Simulation summary

Calculations on cubic LiTaIrIn intermetallic [F-43m] with PBEsol yield an atomic volume of 15 Å^3/atom.